Computed values

Formula  Symmetry  Theory  Remark  Result
trigonal V6CuP (vanadium copper phosphide)  #143  r2SCAN+rVV10  -  theoretical band gap 0.00 eV
orthorhombic Rb2PdF3Br  #38  vdW-DF3-opt1  doubtful: it includes the strain energy of another functional's geometry  formation enthalpy -2.06 eV per atom